Computed values

| Crystal | Space group | System | experiment | Theory | Remark | Conduction band minimum below the vacuum level [eV] |
|---|---|---|---|---|---|---|
| monoclinic HfMoN2O2 | C2/m, No. 12 | (1 1 0) slab, 11.2 Å film | - | PBE0@PBE | - | 3.63 |
| BaSnS2 | - | slab cut parallel to the (010) plane, about 12 Å thick, with Pb for the outermost Ba | - | DFT (PBEsol) | - | 3.25 |
| monoclinic In4AlGaAs6 | Cm, No. 8 | (0 1 0) slab, 18.9 Å film | - | PBE+D3(BJ) | - | 4.28 |
| cesium iodide | - | slab cut parallel to the (001) plane, about 12 Å thick, with K for the outermost Cs | - | r2SCAN meta-GGA | - | 1.74 |
| iridarsenite (iridium diarsenide) | P2_1/c, No. 14 | (0 1 0) slab, 12.2 Å film | - | r2SCAN meta-GGA | - | 4.97 |
| orthorhombic magnesium silicon nitride | - | (0 1 0) slab, 16.2 Å film | - | DFT (PBEsol) | - | 2.48 |
| GST124 | - | freestanding sheet | - | r²SCAN+rVV10 | doubtful | 4.10 |
| wurtzite magnesium telluride | P6_3mc, No. 186 | (10-10) slab, 16.0 Å film | - | DFT (PBE) | - | 3.43 |
| monoclinic HZO | P2_1/m, No. 11 | (0 1 0) slab, 7.1 Å film | - | DFT (PBEsol) | - | 2.30 |
| rhombohedral HfZrTiS6 | R3, No. 146 | freestanding sheet, 2 layers | - | DFT-LDA | - | 5.69 |
| rhombohedral Hg2AsI | R3m, No. 160 | (11-20) slab, 6.8 Å film | - | DFT-LDA | - | 4.09 |
| orthorhombic GeSi2 | Imm2, No. 44 | (0 1 0) slab, 11.8 Å film, hydrogen-capped | - | DFT (PBE) | - | 3.60 |
| orthorhombic silver sulfate | Fddd, No. 70 | (0 1 0) slab, 11.3 Å film | - | DFT-LDA | - | 5.11 |
| Mo2WS3Te3 | - | freestanding sheet | - | HSE06 hybrid DFT | doubtful | 4.71 |
| K2PtC2 | P-3m1 | (11-20) surface, 7.6 Å film | - | DFT (PBEsol) | - | 2.41 |
| monoclinic Ge4SSeTe2 | Cm, No. 8 | (0 1 0) slab, 10.0 Å film | - | r2SCAN meta-GGA | - | 4.08 |
| hexagonal boron nitride | P-6m2, No. 187 | freestanding sheet, 4 layers | BN (cubic, F-43m): electron affinity -0.3 eV | DFT-LDA | doubtful | 1.94 |
| Nowotny–Juza lithium zinc phosphide | - | (1 1 0) slab, 18.3 Å film | - | PBE0@PBE | - | 2.40 |
| monoclinic magnesium metasilicate | C2/m, No. 12 | (1 0 0) slab, 10.4 Å film | - | HSE06@PBE | - | 3.08 |
| monoclinic sodium hydroxide | - | (0 1 0) slab, 8.4 Å film | - | r²SCAN+D3(BJ) | - | 1.18 |
| BiSbSeTe2 | C2/m | sheet, 1 layer | - | r²SCAN+D3(BJ)-ATM | - | 4.25 |
| Li3AgPCl | R3m | (11-20) surface, 3.5 Å film | - | HSE06@PBE | - | 1.85 |
| tetragonal zirconia | - | (1 0 0) slab, 7.2 Å film | ZrO2 (phase not stated): electron affinity 2.4 eV | BLYP | - | 2.32 |
| orthorhombic aluminum oxychloride | Pmmn, No. 59 | freestanding sheet, 2 layers | - | r²SCAN+D3(BJ) | - | 1.34 |